Simulation summary

compound	case	functional	remark	average formation energy per adsorbate with respect to solid Ti, CH4 gas and H2 gas, 3.9 adsorbates/nm² [eV]
adlayer of TiCp on Si-terminated C54-TiSi2(111)	slab cell with a surface area of 1.82 nm²	optB88-vdW//rev-vdW-DF2	not checked against measurements	3.64